Simulation summary

transition state of the gas-phase abstraction Ru(dmbd)(CO)3 + H → Ru(CH3C(CH2)C(CH2)CH2)(CO)3 + H2, doublet path; dmbd: 2,3-dimethylbutadiene / ωB97X-D3(BJ) / C-H distance (breaking bond): 1.33 Å / Mayer bond order of the breaking C–H bond: 0.50 / forming H-H bond distance: 0.96 Å / H-H Mayer bond order (forming bond): 0.49
amorphous Si3N4 with 4.3 NH2 and 4.3 NH per nm², reaction N-H* + HfCl4 → N-HfCl3* + HCl at a full inhibitor layer of acetic acid (bound by AcOH + NH2* → C2H3O2* + NH3; 4.3 per nm²), less one molecule per cell,, 1.16 nm² cell, gas at 10 Pa / transition-state theory on rev-vdW-DF2//r²SCAN+rVV10 (remark: not checked against measurements; its edge-sharing tetrahedra may be unusually reactive; one patch of a glass that a learned potential made; the slab has a lower form; with estimated vibrations) / log10 of the site-normalized net reaction rate in s⁻¹ at 150 °C, with competing channels neglected: -4.8 / log10 of the site-normalized net reaction rate in s⁻¹ at 250 °C, with competing channels neglected: -1.4 / log10 of the site-normalized net reaction rate in s⁻¹ at 350 °C, with competing channels neglected: 0.9
Si monovacancy on the mixed Rh–Si termination of B20-phase RhSi(100), lowest-energy termination, no surface reconstruction / RPBE (remark: not checked against measurements) / effective formation energy for the stoichiometric composition of the bulk at 300 °C, relative to that bulk: 0.57 eV
Mg/O co-doped GaN (4.17% Mg on metal sites, 4.17% O on anion sites) constrained to the flat-layered hexagonal geometry, zero pressure, one Ga46Mg2N46O2 SQS / DFT-r2SCAN (remark: not checked against measurements) / energy referenced to the wurtzite polymorph: 451.5 meV per formula unit
pristine Ru(0001) compared with an amorphous Si3N4 surface carrying 4.3 NH2 and 4.3 NH groups per nm², initial uptake of bis(ethylcyclopentadienyl)ruthenium after the inhibitor thiophene (100 Pa; a full layer wherever it stays), at 10 Pa precursor / transition-state theory on rev-vdW-DF2//r²SCAN+rVV10 (no better than guessing on published processes) (remark: this method missed its lab check on sticking probabilities; first steps on ideal surfaces, not a film's selectivity; one patch of a glass that a learned potential made; the slab has a lower form; this approach missed its lab check on selectivity; uptake on Ru(0001) is rough; uptake on Si3N4 is rough) / log10[uptake rate on Ru(0001) / uptake rate on Si3N4] at 150 °C: 19.2 / log10[uptake rate on Ru(0001) / uptake rate on Si3N4] at 250 °C: 15.5 / log10[uptake rate on Ru(0001) / uptake rate on Si3N4] at 350 °C: 12.9
neutral complex [SbCl3(H2O)] in water, seesaw geometry, singlet state / ωB97M-V/SMD//B3LYP-D4 with no outer waters / lowest Sb–Cl Wiberg bond index: 0.69 / highest Wiberg bond index (WBI) between Sb and Cl: 0.79 / Wiberg bond index for Sb–O(aqua): 0.16
rock salt Al0.75Sc0.25N with Ge on 6.25% of the cation sites and compensating vacancies on 2.08% of the cation sites, stress-free, one quasi-random Al32Sc12Ge3N48 cell / DFT (LDA) (remark: not checked against measurements) / a lattice parameter: 4.145 Å
N at the Σ5(001) twist GB in fcc Cu, interstitial impurity, 3.13 impurity atoms per nm² / PBEsol + Landauer transport (remark: the same calculation in r2SCAN missed its lab check on pure metals' clean boundaries; may not be converged) / segregation-induced change in GB specific resistance: 0.433 fΩ m² / Sharvin-corrected specific resistance: 0.593 fΩ m² / mean electron reflection probability: 39.7 % / Landauer conductance divided by cross-sectional area: 0.6690 ×10¹⁵ S/m²
baddeleyite-type HfO2, Mg at the Hf position, C1 geometry, q = 0 / DFT-r2SCAN / average Mg–O bond length over 4 bonds to the defect Mg: 2.063 Å / length of the defect's O-O bond: 1.493 Å / total magnetic moment (spin contribution): 0 μ_B
a-AlN, reaction Al-N + NH3 → Al-NH2 + H-N of one molecule with one Al-N bond, for a single typical 1.9 Å bond, target Al 4-fold coordinated by N, leaving N 4-fold by Al at 112°, 116° and 121° to the bond / PBE0-D3(BJ) on r²SCAN+rVV10 geometries (remark: not checked against measurements; a learned potential made the glass; other bonds change too; the search is unsure in glasses with a metal) / energy of the pre-reaction complex relative to the gas-phase molecule and the bare glass: 3.70 eV
AsGaIn≡As• centre near the interface of Al2O3 on As-terminated In0.5Ga0.5As(001), 1.4 Å into the In0.5Ga0.5As from interface 2, the lower As-terminated (001) face of In0.5Ga0.5As against Al2O3, total charge 0, reaction: among the atoms of As• + H2O, a step that breaks O-H and forms As-H / LC-ωPBE (remark: one path at one site in one model; not checked against measurements) / relative energy of the final state (zero: separated neutral dangling bond and H2O gas molecule): -1.03 eV
zinc-blende SiGe (F-43m), vacancy of Si, an ordered alloy, net spin 1 μB at charge +1 and 0 μB at charge 0 / DD-r²SCAN + one-dimensional multiphonon theory with HSE06 coupling (remark: the spin is unsure; a lower electronic state was found; from an extrapolated curve; near or past the s-wave limit, so it only shows fast capture; such values missed their lab check badly, and real capture can be far faster) / hole capture cross section by direct multiphonon emission at 300 K for the defect in charge state 0: 9e-14 cm²